* ordered GaP₀.₄As₀.₆ (R3m): PBEsol lattice constant a 3.939 Å, lattice constant c 48.24 Å, density 4.883 g/cm³, mean distance to the nearest neighbour 2.395 Å, shortest distance from As to its first shell of neighbours 2.426 Å, longest distance from As to its first shell of neighbours 2.450 Å
* TiHf2O6 (C222): r2SCAN formation energy -3.33 eV/atom